Calculated properties

amorphous form of InGaZnO$_4$, O atom (bonded to 1 In, 2 Ga and 1 Zn at 1.89 to 2.18 Å), non-defective cell, melt-quench realization 6
functional: r2SCAN with semicore states
remark: such values missed their lab check; a learned potential made the glass
NQCC C_Q for ¹⁷O: 2.21 MHz